MS-PBEl run on KOsOBr4 (#12), under uniaxial strain of -2.4% in the [001] direction, other dimensions fixed finished: density of states within about 0.2 eV of the Fermi level = 0.916 states/eV per atom
DFT (r2SCAN) run on Mg3Y4Ag (#123), biaxially strained by -0.5% in the (110) plane finished: density of states within about 0.2 eV of the Fermi level = 0.971 states/eV per atom, energy relative to the unstrained cell = 0.407 meV/atom, mean in-plane stress, positive in tension = -0.528 GPa